| Compound | Space group | System | Theory | Remark | Result |
|---|---|---|---|---|---|
| MgCd5S3Se3 | P3m1 | neutral Cd vacancy (site 5 of 5), 36-atom cell | PW91 | doubtful: the moment doesn't fit the electron count, so bands are partly filled on this k-mesh | cell spin magnetic moment 1.395 μ_B; maximum spin magnetic moment on a single atom 0.179 μ_B |
| Sb$_{2}$SeTe$_{2}$ | - | neutral vacant Sb site in a sheet, calculated in a cell of 35 atoms | PBE+D3(BJ) | doubtful: the moment doesn't fit the electron count, so bands are partly filled on this k-mesh | cell spin magnetic moment 0.702 μ_B; maximum spin magnetic moment on a single atom 0.090 μ_B |
| Al5BP6 | Cm | neutral Al interstitial, 36-atom cell | DFT-PBE | doubtful | cell spin magnetic moment 0.222 μ_B; maximum spin magnetic moment on a single atom 0.023 μ_B |
| Sc$_{4}$Al$_{3}$N$_{7}$ | R$\bar{3}$m, no. 166 | Zn-on-Al substitution (site 2 of 2), 16.7% Zn doping | DFT-PBEsol | doubtful: the moment doesn't fit the electron count, so bands are partly filled on this k-mesh | cell spin magnetic moment 0.883 μ_B; maximum spin magnetic moment on a single atom 0.277 μ_B |
| K$_{2}$NiO$_{2}$ | I4/mmm, no. 139 | Sr-on-K substitution, -1% biaxial strain in the (001) plane, 1/10 doping | DFT-PBEsol | - | cell spin magnetic moment 9 μ_B; maximum spin magnetic moment on a single atom 1.137 μ_B |
| LaYAl$_{2}$O$_{6}$ | Imm2, no. 44 | Pb-on-Al substitution, 1 in every 8 substituted | RPBE | - | cell spin magnetic moment 1 μ_B; maximum spin magnetic moment on a single atom 0.265 μ_B |
| germanium monoselenide | Pnma, no. 62 | neutral vacant Ge site, +2% biaxial strain in the (100) plane, 32-atom supercell | DFT (LDA) | doubtful | cell spin magnetic moment 0.001 μ_B |
| MgGe2O5 | Pc | P substituting for O (site 2 of 10), 1 in 20 | PBE+D3 | - | cell spin magnetic moment 1 μ_B; maximum spin magnetic moment on a single atom 0.638 μ_B |